1. zinc-blende GaAs [F-43m], Ge on As's site, charge -1, no free-carrier scattering: r2SCAN + T-matrix and Boltzmann transport (remark: this method missed its lab check on dopants that give free carriers; the defect's scattering is probably a little low; the change in the bonds probably reaches beyond the atoms calculated) lattice contribution to the thermal conductivity at 300 K with 1 × 10¹⁷ defects per cm³ 42.6 W m-1 K-1, κL at 300 K with 1 × 10¹⁸ defects/cm³ 42.5 W m-1 K-1, κ_lat(300 K) at a defect concentration of 1×10¹⁹ cm⁻³ 42.2 W m-1 K-1, κph (T = 300 K, N_def = 1 × 10²⁰ cm⁻³) 39.7 W m-1 K-1, lattice thermal conductivity (LTC) with 1 × 10^21 defects/cm^3 at T = 300 K 29.3 W m-1 K-1
2. 4H-SiC, Sb_{C}, 4H polytype, C(h) site, neutral charge state, 1 unpaired electron, defect concentration 1×10²⁰ cm⁻³: HSE06 (partly with r2SCAN force constants) + T-matrix and Boltzmann transport (remark: the same calculation in r2SCAN missed its lab check; leaves out scattering by the defect's spin or reorientation; from a small supercell, whose images affect the defect strongly) lattice thermal conductivity perpendicular to the c axis at 300 K 155 W m-1 K-1, lattice thermal conductivity along the c axis at 300 K 138 W m-1 K-1
3. C [Fd-3m, #227], F_{C}, q = +2, 1 unpaired spin, without phonon-carrier scattering: PBEsol (partly with r2SCAN force constants) + T-matrix and Boltzmann transport (remark: the same calculation in r2SCAN missed its lab check on dopants that give free carriers; leaves out scattering by the defect's spin or reorientation; rough, as it's largely extrapolated to long waves; from a small supercell, whose images affect the defect strongly; rough, as a distortion around the defect is nearly unstable; rough, as it relaxed to another structure than r2SCAN's; that move may be an artifact of one k-point) lattice thermal conductivity (LTC) with 1 × 10^21 defects/cm^3 at T = 300 K 195 W m-1 K-1
4. aluminum nitride (AlN), Pt_{Al}, orientationally averaged, 1×10²⁰ cm⁻³ defects in the -3 charge state, Pt displaced from the lattice site on relaxation, without phonon–carrier scattering: PBEsol (partly with r2SCAN force constants) + T-matrix and Boltzmann transport (remark: the same calculation in r2SCAN missed its lab check on dopants that give free carriers; the defect's scattering is probably a little low) lattice thermal conductivity (T = 300 K, boundary mean free path Λb = 20 nm) 23.0 W m-1 K-1, lattice thermal conductivity (T = 300 K, boundary mean free path Λb = 100 nm) 40.4 W m-1 K-1, lattice thermal conductivity (T = 300 K, boundary mean free path Λb = 1000 nm) 53.6 W m-1 K-1
5. beta-Ga2O3, Zr_{Ga}, Ga_oct site, charge state +1, n_def = 1 × 10²⁰ cm⁻³, scattering by free carriers not included, isotropic average: HSE06 (partly with r2SCAN force constants) + T-matrix and Boltzmann transport (remark: the same calculation in r2SCAN missed its lab check on dopants that give free carriers; the defect's scattering is probably a little low) phonon thermal conductivity at 300 K with defect-induced force-constant changes but no mass difference 14.9 W m-1 K-1
6. alpha-Al2O3 [R-3c], Se on O's site, neutral, 1e20 defects/cm³, averaged over directions: PBEsol (partly with r2SCAN force constants) + T-matrix and Boltzmann transport (remark: the same calculation in r2SCAN missed its lab check) lattice thermal conductivity κL at 300 K in the mass-only approximation for defect scattering 30.1 W m-1 K-1, phonon thermal conductivity at 300 K with defect-induced force-constant changes but no mass difference 29.2 W m-1 K-1
7. zinc oxide (ZnO), O vacancy, direction-averaged, q = +2, n_def = 1e20 cm⁻³, carrier-phonon scattering not included: PBEsol (partly with r2SCAN force constants) + T-matrix and Boltzmann transport (remark: the same calculation in r2SCAN missed its lab check on dopants that give free carriers; the defect's scattering is probably a little low; a lower structure may have been missed; this charge state may not be the stable one) lattice thermal conductivity (T = 300 K, boundary mean free path Λb = 20 nm) 7.92 W m-1 K-1, lattice thermal conductivity (T = 300 K, boundary mean free path Λb = 100 nm) 13.2 W m-1 K-1, lattice thermal conductivity (T = 300 K, boundary mean free path Λb = 1000 nm) 19.5 W m-1 K-1
8. zinc indium gallium oxide (ZnInGaO4) [R3m, #160], Nb_{Zn}, orientationally averaged, ordered configuration, +3 charge state, without scattering by free carriers: r2SCAN + T-matrix and Boltzmann transport (remark: this method missed its lab check on dopants that give free carriers; the defect's scattering is probably a little low; the real, disordered material conducts heat much less well) lattice contribution to the thermal conductivity at 300 K with 1 × 10¹⁷ defects per cm³ 24.7 W m-1 K-1, κL at 300 K with 1 × 10¹⁸ defects/cm³ 24.5 W m-1 K-1, κ_lat(300 K) at a defect concentration of 1×10¹⁹ cm⁻³ 23.1 W m-1 K-1, κph (T = 300 K, N_def = 1 × 10²⁰ cm⁻³) 17.6 W m-1 K-1, lattice thermal conductivity (LTC) with 1 × 10^21 defects/cm^3 at T = 300 K 9.40 W m-1 K-1
9. beta-Si3N4 [P63/m], In on Si's site, charge -3, In relaxed off the site, like an interstitial beside a vacancy, no free-carrier scattering, 1e20 defects/cm³, averaged over directions: HSE06 (partly with r2SCAN force constants) + T-matrix and Boltzmann transport (remark: the same calculation in r2SCAN missed its lab check on dopants that give free carriers; the defect's scattering is probably a little low; this method makes the pure crystal's conductivity far too high) lattice thermal conductivity (T = 300 K, boundary mean free path Λb = 20 nm) 15.3 W m-1 K-1, lattice thermal conductivity (T = 300 K, boundary mean free path Λb = 100 nm) 26.1 W m-1 K-1, lattice thermal conductivity (T = 300 K, boundary mean free path Λb = 1000 nm) 38.6 W m-1 K-1
10. Si, N_{i}, 1 × 10²⁰ cm⁻³ neutral defects, each with 1 unpaired spin: PBEsol (partly with r2SCAN force constants) + T-matrix and Boltzmann transport (remark: the same calculation in r2SCAN missed its lab check; leaves out scattering by the defect's spin or reorientation; from a small supercell, whose images affect the defect strongly) κL (300 K, massless defect, IFC perturbation only) 76.8 W m-1 K-1
11. gallium nitride (GaN), Au_{Ga}, defects with charge +1 and 3 unpaired electrons, no phonon scattering by free carriers, mean over crystal directions: PBEsol (partly with r2SCAN force constants) + T-matrix and Boltzmann transport (remark: the same calculation in r2SCAN missed its lab check on dopants that give free carriers; the defect's scattering is probably a little low; leaves out scattering by the defect's spin or reorientation; from a small supercell, whose images affect the defect strongly) lattice contribution to the thermal conductivity at 300 K with 1 × 10¹⁷ defects per cm³ 222 W m-1 K-1, κL at 300 K with 1 × 10¹⁸ defects/cm³ 211 W m-1 K-1, κ_lat(300 K) at a defect concentration of 1×10¹⁹ cm⁻³ 171 W m-1 K-1, κph (T = 300 K, N_def = 1 × 10²⁰ cm⁻³) 84.9 W m-1 K-1, lattice thermal conductivity (LTC) with 1 × 10^21 defects/cm^3 at T = 300 K 25.9 W m-1 K-1
12. indium phosphide (InP), Mg_{In}, -1 charge state, 1 × 10²⁰ defects per cm³, excluding phonon scattering by free carriers: r2SCAN + T-matrix and Boltzmann transport (remark: this method missed its lab check on dopants that give free carriers; the change in the bonds probably reaches beyond the atoms calculated) lattice thermal conductivity κL at 300 K in the mass-only approximation for defect scattering 35.1 W m-1 K-1